Calculated properties

compound, space group, theory, formation energy per atom [eV/atom], experiment
K₂SrZrTe₄, P2/m, r²SCAN+rVV10, -1.39, -
ordered YAs₀.₂P₀.₈, Immm, r2SCAN, -1.86, -
RbCaZnCl₅, C2/c, r²SCAN+rVV10, -2.17, -
Rb₂NaUF₈, I4̄m2, r²SCAN+U, -3.41, -
cubic perovskite cesium magnesium fluoride, -, r2SCAN, -3.46, -
Cs3VO2(SO4)2, P2/c, r2SCAN, -2.07, -
BaMgHgBi₂, P3m1, r²SCAN+rVV10, -0.59, -
Ti₂MoCo₆Ni₃, R3m, r2SCAN, -0.15, -
SrHgUBr6, P-31c, r²SCAN+rVV10, -1.59, -
AlCl₄, C2/m, r²SCAN+rVV10, -1.49, -
Cs2NaNpCl6, I4/m, r²SCAN+rVV10, -2.41, Cs2NaNpCl6 (Fm-3m): formation enthalpy = -2217.2 kJ/mol (298.15 K)
C₈H₁₂ClCu, P1̄, r²SCAN+rVV10, -0.09, -